DFT results

Task: estimate the LAK on r²SCAN geometries result for an In atom (neighbours O at 2.08, 2.11, 2.27 and 2.39 Å; nearest metal Ga at 3.07 Å; 2.01 Å from the defect) with the most spin in its sphere at an O vacancy (charge +1; the missing O was bonded to 3 In and 1 Ga; nearest metals In at 2.0 Å, In at 2.3 Å, In at 2.5 Å, Ga at 2.7 Å and Zn at 3.5 Å) in InGaZnO$_4$ in a low-density amorphous state at 4.75 g/cm³ (remark: not checked against measurements; a learned potential made the glass; the isotropic part lacks core polarization; this form is never the stable one in HSE06).
Answer: a$_{iso}$(¹¹⁵In) 3775 MHz, principal value of A(¹¹⁵In) with the smallest magnitude 3697 MHz, principal value of A(¹¹⁵In) with the second-largest magnitude 3698 MHz and ¹¹⁵In hyperfine interaction along the principal axis of strongest coupling 3932 MHz